Compound, Space group, Case, Theory, Remark, Result
cotunnite hafnium oxide, Pnma, -2.4% biaxial strain in the (001) plane, r²SCAN+SOC, -, strain energy Es 17.36 meV/atom; ⟨σ∥⟩ (tension positive) -12.19 GPa
gamma-Ge3N4, Fd-3m, -1% uniaxial strain along [001], PET-OMAD-S (machine-learned potential), -, "strain energy Es 0.821 meV/atom; σ (uniaxial, tension positive) -2.674 GPa"
Rb₂K₃AgO₂Te, Pmm2, +1% biaxial strain in the (100) plane, MACE-MPA-0 (machine-learned potential), -, strain energy Es 0.993 meV/atom; ⟨σ∥⟩ (tension positive) 0.477 GPa
Rb₂ZnGeSe₄, I4̄2m, -2% biaxial strain in the (100) plane, LDA, -, strain energy Es 4.970 meV/atom; ⟨σ∥⟩ (tension positive) -1.539 GPa
Ag₂Ga₂S₃Te, C2, -1.5% biaxial strain in the (010) plane, PET-OMat-S (machine-learned potential), -, strain energy Es 1.916 meV/atom; ⟨σ∥⟩ (tension positive) -0.880 GPa
SrSbBiO6, P312, +1.5% uniaxial strain along [11-20], PBEsol, -, "strain energy Es 1.397 meV/atom; σ (uniaxial, tension positive) 1.987 GPa"
barium trisulfide, P4̄2₁m, +1% biaxial strain in the (001) plane, MACE-MPA-0+D3(BJ) (machine-learned potential), -, strain energy Es 1.223 meV/atom; ⟨σ∥⟩ (tension positive) 0.772 GPa
RbK₂H₂F, I4/mmm, +1.5% biaxial strain in the (001) plane, PET-MAD-S 1.6 (machine-learned potential), -, strain energy Es 1.511 meV/atom; ⟨σ∥⟩ (tension positive) 0.700 GPa
RbAg₂RhF₆, R3̄, +0.8% biaxial strain in the (11-20) plane, WC, -, strain energy Es 0.346 meV/atom; ⟨σ∥⟩ (tension positive) 0.345 GPa
Janus SnSSe, P3m1, +3% uniaxial strain along [11-20], LDA, -, "strain energy Es 6.003 meV/atom; σ (uniaxial, tension positive) 2.774 GPa"
orthorhombic yttrium orthoaluminate, -, -1.2% uniaxial strain along [100], r²SCAN+D3(BJ), -, "strain energy Es 1.160 meV/atom; σ (uniaxial, tension positive) -3.088 GPa"
GeSi₂, I4̄m2, "+2.4% uniaxial strain along [001], other dimensions held", PBEsol, -, "strain energy Es 5.264 meV/atom; σ (uniaxial, tension positive) 3.357 GPa"
MgHg₄STe₄, I4̄m2, -1.5% biaxial strain in the (001) plane, r²SCAN, -, strain energy Es 1.843 meV/atom; ⟨σ∥⟩ (tension positive) -0.602 GPa
zinc-blende SiGe, -, +1.5% uniaxial strain along [110], PET-OMat-S (machine-learned potential), -, "strain energy Es 1.856 meV/atom; σ (uniaxial, tension positive) 1.886 GPa"
Mn6N, P-31m, -1.6% biaxial strain in the (0001) plane, SevenNet-l3i5 (machine-learned potential), -, strain energy Es 4.339 meV/atom; ⟨σ∥⟩ (tension positive) -4.513 GPa
magnesium cyanamide, R3̄m, "+1% uniaxial strain along [0001], other dimensions held", r²SCAN, -, "strain energy Es 1.281 meV/atom; σ (uniaxial, tension positive) 4.058 GPa"
Zr₄CN₃, R3̄m, +3% shear strain between [0001] and [1-100], PET-MAD-S 1.6 (machine-learned potential), -, strain energy Es 5.802 meV/atom; τ_shear 4.965 GPa
ZnTe, P6422, -2.4% uniaxial strain along [1-100], bond-order (force field), doubtful: it relaxed to a cell whose proportions differ from the given one's by over 8%, "strain energy Es 2.390 meV/atom; σ (uniaxial, tension positive) -1.275 GPa"
Mn2CoIn, F-43m, "-1.5% biaxial strain in the (111) plane, other dimensions held", CHGNet 0.3.0 (machine-learned potential), not the ground state, strain energy Es 5.075 meV/atom; ⟨σ∥⟩ (tension positive) -3.695 GPa
zinc-blende SnGe, -, +1.5% biaxial strain in the (001) plane, HSE06, -, strain energy Es 3.708 meV/atom; ⟨σ∥⟩ (tension positive) 1.374 GPa
Sn₃Ge₂S₁₀, P3̄m1, -0.8% biaxial strain in the (0001) plane, rVV10, -, strain energy Es 1.269 meV/atom; ⟨σ∥⟩ (tension positive) -1.156 GPa
Hf₂SnSSe₅, P3m1, +2.4% uniaxial strain along [11-20], r²SCAN+D3(BJ), -, "strain energy Es 5.089 meV/atom; σ (uniaxial, tension positive) 2.646 GPa"
cubic spinel zinc gallate, -, "-1.5% uniaxial strain along [111], other dimensions held", r²SCAN+D3(BJ)-ATM, -, "strain energy Es 2.629 meV/atom; σ (uniaxial, tension positive) -5.516 GPa"
K2NiF4-type dicalcium silicate, -, +1% biaxial strain in the (100) plane, PBEsol, -, strain energy Es 2.136 meV/atom; ⟨σ∥⟩ (tension positive) 3.197 GPa